Simulation summary

Q: What does r²SCAN give for an O atom (bonded to 2 Ga and 2 Zn; 3.76 Å from the defect) at an O vacancy (charge +2; the missing O was bonded to 2 In and 1 Ga; nearest metals In at 2.5 Å, In at 2.6 Å, Ga at 2.6 Å, Ga at 3.2 Å and Zn at 3.2 Å) in amorphous phase of InGaZnO4 (3 K/ps quench) (remark: not checked against measurements; a learned potential made the glass; without the cell's charged background, about 0.2 eV higher per unit of positive charge; with the core hole its sign may differ)?
A: The initial-state O 1s binding-energy shift (relative to its element's mean in the defect-free film) is 1.03 eV and the initial-state O 1s binding-energy shift (relative to the same atom without the defect) is 0.10 eV.